| Formula | Case | Method | Remark | Stable charge state in the p-type limit (E$_{F}$ at the top of the 4H-SiC valence band) [e] | Defect charge state with the Fermi level at the conduction band edge of 4H-SiC [e] |
|---|---|---|---|---|---|
| C on Si's site near the interface of SiO2 on 4H-SiC(1-100) | 2.0 Å into the 4H-SiC from interface 1, at a site bonded to 4 C | HISS | one site in one model; shallow levels aren't counted | 1 | -1 |